{"formula": "substitutional S on the site of a threefold N with three Ga neighbours, near the interface between Al2O3 and GaN(0001)", "case": "Al2O3/GaN interface 2, nitrogen-polar (000-1) orientation of the GaN, 1.3 Å into the GaN", "xc": "HISS", "remark": "one site in one model; not checked against measurements", "passivation reaction energy (negative if exothermic) exchanging atoms with orthorhombic S8 and N2 molecules (Fermi level at mid-gap of GaN) [eV]": -1.93}
{"formula": "amorphous Ga-Zn-O with Ga:Zn = 1:2", "case": "O atom (bonded to 1 Ga and 3 Zn; 3.06 Å from the defect) at an O vacancy holding one H (charge -1; as H on metal; the missing O was bonded to 1 Ga and 2 Zn; nearest metals Zn at 1.3 Å, Zn at 2.0 Å, Ga at 2.7 Å, Ga at 3.2 Å and Ga at 3.4 Å)", "xc": "r²SCAN", "remark": "not checked against measurements; a learned potential made the glass; metals trap two of the electrons, and in HSE06 such forms are almost never as stable as charge +1; without the cell's charged background, about 0.2 eV higher per unit of positive charge; with the core hole its sign may differ", "O 1s binding energy shift in the initial-state approximation, relative to the O mean in the pristine film [eV]": -0.10, "defect-induced initial-state shift in the O 1s binding energy of the same atom [eV]": -0.10}
{"formula": "GaN", "case": "Ca_Ga–F_N pair, charge state -1", "xc": "r²SCAN", "Bader partial charge q on one gallium atom lying 2.2 Å from the defect center [e]": 1.39, "net Bader charge of one gallium atom located 2.5 Å from the center of the defect, for the lower-valued of 2 kinds of site there [e]": 0.82, "net Bader charge of one gallium atom located 2.5 Å from the center of the defect, for the higher-valued of 2 kinds of site there [e]": 1.66, "Bader partial charge q on one nitrogen atom lying 2.6 Å from the defect center [e]": -1.65, "Bader partial charge q on one nitrogen atom lying 2.9 Å from the defect center [e]": -1.62, "net Bader charge of one nitrogen atom located 3.0 Å from the center of the defect, for the lower-valued of 2 kinds of site there [e]": -1.67}
{"formula": "alpha-Al2O3", "sg": "R-3c", "case": "C_O–Ga_Al pair, charge 0, spin 1, about C1 symmetry, nucleus: O with 4 Al at 1.86 to 1.99 Å, 2.73 Å from the atom with the most spin, mean of 2 alike", "xc": "HSE06", "integrated p spin density inside the atomic PAW sphere [electrons]": 0.029}
{"formula": "amorphous In-Zn-O with In:Zn = 1:2", "case": "Zn atom (bonded to 4 O; 3.69 Å from the defect) at interstitial H (charge -1; as a hydroxyl; nearest metals Zn at 2.2 Å, Zn at 2.5 Å, Zn at 2.6 Å, In at 2.8 Å and In at 2.9 Å)", "xc": "LAK on r2SCAN geometries", "remark": "such values missed their lab check; a learned potential made the glass; it may ionize in a larger cell; metals trap two of the electrons, and in HSE06 such forms are almost never as stable as charge +1", "C_Q(⁶⁷Zn) [MHz]": 19.5}
{"formula": "N on O's site with added H near the interface of amorphous Al2O3 on β-Ga2O3(-201)", "case": "3.3 Å into the β-Ga2O3 from interface 1", "xc": "HISS", "remark": "one site in one model; the passivant doesn't stay bonded at the defect; includes a wider rearrangement of the stack; an unsure charge correction; the same calculation in HSE06 missed its lab check", "(+6/+5) charge transition level above the VBM of β-Ga2O3 [eV]": 0.50, "(+5/+3) charge transition level above the VBM of β-Ga2O3 [eV]": 1.66}
{"formula": "clean tungsten (110) surface", "case": "ordered monolayer of the carboxylic acid C12H22O2 (R-COOH → RCOO* + ½ H2, R = undec-10-enyl), packing density 4.04 molecules/nm², 2 per supercell", "xc": "rev-vdW-DF2", "remark": "not checked against measurements", "φ (uncoated substrate) [eV]": 5.12}
{"formula": "H_O (one H on an O site) in amorphous In-Hf-Zn oxide with In:Hf:Zn = 3:1:2", "case": "q = +1, d(H–In) = 1.92 Å, d(H–Hf) = 2.16 Å, d_min(H···O) = 2.52 Å", "xc": "r²SCAN", "remark": "a learned potential made the glass; this method's wavenumbers just missed their lab check", "highest H vibrational frequency in the harmonic approximation [cm-1]": 1230, "net atomic charge of H from Bader analysis [e]": -0.54}
{"formula": "Si-O bond breaking by H3PO4(aq) in SiO2 modeled as a Si(OSiH3)2(OCH3)-OSiH3 cluster", "case": "3 added explicit waters, c(etchant) = 1 mol/L, along the associative path", "xc": "ωB97M-V/C-PCM//B3LYP-D4", "remark": "this method missed its lab check; in ωB97M-V/SMD it lies below a neighboring minimum, so is no barrier from that side", "ΔG(TS3, Si–O cleavage) vs. separated reactants at 25 °C [kJ mol⁻¹]": 71.9}
{"formula": "amorphous SiO2 network averaging 1/6 OH group per Si atom (model stoichiometry Si36O75H6)", "case": "reaction Si-O + CH3OH → Si-OCH3 + H-O of one molecule with one Si-O bond, attack at the Si of one SiO4 unit, 1.64 Å bond taken as typical, leaving O shared by 2 Si with a bridging angle of 132°", "xc": "r2SCAN+rVV10", "remark": "barely checked against measurements; the glass is a bond-switching model; probably about 0.2 eV too low, to judge by coupled cluster on molecules; leaves out any barrier to the bond's final parting; includes a lasting rearrangement of the glass", "relative TS energy ΔETS (w.r.t. the gas-phase reactant and guest-free glass) [eV]": 1.54}
{"formula": "W_Hf near the amorphous HfO2/WSe2 monolayer heterointerface", "case": "1.8 Å from interface 1 in a-HfO2, coordinated by 5 O", "xc": "r2SCAN+rVV10", "remark": "one site in one model; includes a wider rearrangement of the stack; the same calculation in HSE06 missed its lab check", "energy separation from the monolayer WSe2 VBM up to the (+2/+1) transition level [eV]": 0.38, "energy separation from the monolayer WSe2 VBM up to the (+1/0) transition level [eV]": 1.28}
{"formula": "amorphous In-Zn-O with In:Zn = 2:1", "case": "In atom (neighbours O at 2.06, 2.10, 2.11, 2.17 and 2.19 Å; nearest metal Zn at 3.17 Å; 2.39 Å from the defect) at an O vacancy (charge +2; the missing O was bonded to 2 In and 1 Zn; nearest metals In at 2.4 Å, Zn at 2.6 Å, In at 2.8 Å, In at 3.0 Å and In at 3.1 Å)", "xc": "LAK on r2SCAN geometries", "remark": "such values missed their lab check, which had only other elements; a learned potential made the glass; the sign means little, as η is near 1", "¹¹⁵In nuclear quadrupole coupling constant (C_Q) [MHz]": -244, "electric field gradient asymmetry parameter": 0.92}
{"formula": "ZnTe", "case": "Al_Zn–H_i pair, charge 0, C3v symmetry, local vibrational mode: the 2nd highest of 3, a bend or wag of H across its bond to Al, 2-fold degenerate", "xc": "r²SCAN", "harmonic wavenumber [cm-1]": 717, "harmonic frequency calculated in the 64-atom host supercell with one k-point [cm-1]": 726, "harmonic LVM frequency ω after D-for-H substitution at the defect [cm-1]": 510}
{"formula": "baddeleyite-type HfO2", "case": "Ba_Hf–Ti_Hf pair, charge -1, spin 1/2, about C1 symmetry, nucleus: Ba with 8 O at 2.37 to 3.14 Å, part of the defect, 4.39 Å from the atom with the most spin", "xc": "HSE06", "remark": "this charge is never the stable one", "quadrupole coupling constant eQV_zz/h of ¹³⁷Ba [MHz]": -115, "asymmetry parameter η": 0.65, "net unpaired spin inside the atomic Voronoi polyhedron [electrons]": 0.012, "s-orbital spin population in the atom's PAW sphere [electrons]": 0.001, "integrated p spin density inside the atomic PAW sphere [electrons]": 0.008, "atomic d spin population ρd (PAW sphere) [electrons]": 0.004}
{"formula": "amorphous phase of In-Ga-Zn-O with 1:3:6 cation stoichiometry", "case": "Zn atom (bonded to 4 O; 2.28 Å from the defect) at interstitial H (charge +1; as a hydroxyl; nearest metals Zn at 2.3 Å, Zn at 2.4 Å, Zn at 2.5 Å, Ga at 2.8 Å and Zn at 2.8 Å)", "xc": "LAK on r2SCAN geometries", "remark": "such values missed their lab check; a learned potential made the glass", "C_Q(⁶⁷Zn) [MHz]": 37.3}
{"formula": "the aqueous cleavage of the Si-O bond of Si(C6H5)(OH)2-OSiH3 (a cluster model of a low-k film or a silane's monolayer) by HF", "case": "3 further explicit waters, etchant at 1 mol/L, associative path", "xc": "ωB97M-V/SMD//B3LYP-D4", "remark": "this method missed its lab check", "ΔE_elec of the product complex vs. separated reactants [kJ mol⁻¹]": -54.2}